Simulation summary

An O atom (bonded to 2 In and 2 Ga; 3.70 Å from the defect) at interstitial H (charge -1; as H on metal; nearest metals Ga at 1.6 Å, Zn at 2.0 Å, Ga at 2.6 Å, Zn at 3.1 Å and In at 3.2 Å) in low-density amorphous structure of InGaZnO$_4$ at 5.53 grams per cubic centimetre was studied in r2SCAN (remark: not checked against measurements; a learned potential made the glass; usually not the lowest form at this charge; without the cell's charged background, about 0.2 eV higher per unit of positive charge; with the core hole its sign may differ), where its initial-state O 1s core-level binding energy shift relative to the O average in the defect-free film equals -0.56 eV and its change in the atom's initial-state O 1s binding energy on introducing the defect equals -0.23 eV.